{"formula": "amorphous In-Zn mixed oxide with a molar In-to-Zn ratio of 1:5", "case": "O atom (bonded to 4 Zn; to 1 In and 4 Zn without the defect; 2.95 Å from the defect) at interstitial H (charge -1; as a hydroxyl; nearest metals Zn at 2.3 Å, Zn at 2.4 Å, Zn at 2.4 Å, Zn at 2.5 Å and In at 2.8 Å)", "xc": "LAK on r²SCAN geometries", "remark": "such values missed their lab check; a learned potential made the glass; it may ionize in a larger cell; metals trap two of the electrons, and in HSE06 such forms are almost never as stable as charge +1", "¹⁷O QCC (C_Q) [MHz]": -1.20}
{"formula": "amorphous In-Ga-Zn oxide (In:Ga:Zn = 2:1:2)", "case": "O atom (bonded to 3 In at 2.09 to 2.24 Å), defect-free, quenched sample 3", "xc": "HSE06 on r²SCAN geometries", "remark": "such values missed their lab check; a learned potential made the glass; the sign means little, as η is near 1", "¹⁷O QCC (C_Q) [MHz]": 4.20}